Simulation summary

According to HSE06, the (001) surface of LiUN₂ (I4₁/amd) (film thickness 16.5 Å) (remark: doubtful) has an EA of 1.45 eV.
According to r2SCAN+D3(BJ), the (010) surface of CdSiPAs (Cc) (film thickness 8.1 Å) has an EA of 4.32 eV.
At the PBEsol level, the (010) surface of Ag2GeTe3 (Cc) (13.3 Å film) shows an EA of 4.59 eV.
At the SCAN level, the (010) surface of RaAg₂SnS₄ (I222) (film thickness 14.5 Å) shows an EA of 4.18 eV.
At the LDA level, the (110) surface of lead zirconate (PbZrO₃) (P2₁/c) (film thickness 8.7 Å) shows an EA of 3.18 eV.
At the AM05 level, the (11-20) surface of SrCaCu2As2 (P-3m1) (8.3 Å film) shows an EA of 2.64 eV.
According to LDA, the (001) surface of Cs3H2F (Immm) (13.0 Å film) has an EA of 1.02 eV.
According to MS-B86bl, the (110) surface of Pb4SnSSe4 (I4/m) (13.5 Å film) has an EA of 3.32 eV.
At the HSE06 level, the (100) surface of Sr₄BiTe₂Br (I4/mmm) (film thickness 13.2 Å) shows an EA of 2.26 eV.
According to HISS, a (11-20)-oriented film of BaMoF₆ (roughly 11 angstroms thick, using the ordered phase's crystallographic axes, outermost fluorine atoms replaced by hydrogen) has an EA of 4.98 eV.
At the HISS level, a freestanding sheet of MgSnO₂ (Pmm2) (1 monolayer) (remark: doubtful) shows an EA of 1.69 eV.
At the r2SCAN-L level, the (110) surface of aluminum vanadate (AlVO₄) (Cmcm) (film thickness 9.1 Å) shows an EA of 6.44 eV.
According to HSE06, the (100) surface of In₃Al₂AsSb₄ (I-4m2) (film thickness 8.9 Å) has an EA of 3.87 eV.
According to r2SCAN+rVV10, a freestanding sheet of HfSnSSe₃ (Pm) (N = 3 layers) has an EA of 6.22 eV.
At the HSE06 level, the (100) surface of Cs2MgCl4 (I4/mmm) (12.6 Å film) shows an EA of 1.33 eV.
According to LDA, the (001) surface of lanthanum diselenide (LaSe₂) (P2₁/c) (film thickness 8.4 Å) has an EA of 3.87 eV.